DFT results

With PET-OMAD-S (machine-learned potential), we obtain for TiTa (P-3m1) a formation energy per atom of 0.13 eV per atom.
With GGA-PBEsol, we obtain for NiCo2As2Cl2 (Cm) a formation energy per atom of -0.18 eV per atom.
With GGA-PBEsol, we obtain for FePt3Ni2 (P2/m) a formation energy per atom of -0.14 eV per atom.
Calculations on SnSSe (R3m) (lattice fixed to that of WSSe) with LDA (VWN) yield a near-Fermi-level density of states (DOS, window half-width ≈ 0.2 eV) of 0.589 states/eV per atom and a mean Fermi speed of 7.230 10⁵ m/s.
Calculations on GaGeSbSe4 (I-4m2) with LDA yield a near-Fermi-level density of states (DOS, window half-width ≈ 0.2 eV) of 0.312 states/eV per atom.
Calculations on Na2PbTiO4 (I-4m2) with GGA-PBE yield a calculated Eg (direct) of 1.287 eV.
With r2SCAN+D3(BJ), we obtain for InGaS2 (P63mc) a unit-cell parameter a of 3.712 Å, a length of lattice vector c of 15.97 Å, a mass per unit volume of 4.332 g/cm^3, a mean nearest-neighbour (NN) spacing of 2.427 Å, a shortest bond length from S to its first coordination sphere of 2.368 Å and a maximum distance from S to its first-shell neighbors of 2.487 Å.
Calculations on a 2D slab of As2Te3 with GGA-PBE yield an average two-dimensional elastic modulus E2D of 34.90 N/m.
Calculations on Pb2TiSnO6 (I4/m) with GGA-PBEsol yield a lowest ω_opt(Γ) (< 0 if imaginary) of -73.48 1/cm and a mean high-frequency relative permittivity of 7.141.
With PBE+U, we obtain for Mn3Nb2O8 (C2/c) a formation energy per atom of -2.59 eV per atom.
Calculations on a sheet of TaSe2 (+1% uniaxial strain in its plane, at right angles to a shortest lattice vector) with GGA-PBEsol (remark: without LO-TO splitting) yield a top zone-centre optical mode of 258 1/cm.
Calculations on W3MoSi8 (C2/m) (uniaxial [010] strain of -1.5%) with GGA-PBEsol yield a maximum distance from Si to its first-shell neighbors of 2.624 Å and an average transverse strain of 0.300 %.